DFT results

scandium gallium oxide ScGaO3 (R32, rhombohedral); DFT-PBE; calculated band gap 3.66 eV
zinc telluride ZnTe; DFT-PBE; calculated band gap 1.07 eV [measured: band gap 2.25 eV (sphalerite, at Γ)]
HfSiO4 (Cmmm, orthorhombic), under 3 GPa; HSE06@PBE; calculated band gap 3.80 eV [measured: HfSiO4 (amorphous) at ambient pressure: band gap 6.0 eV]
LaBiAl2O6 (P42/mcm), +1% uniaxial strain along [100]; PBEsol+D3; calculated band gap 2.80 eV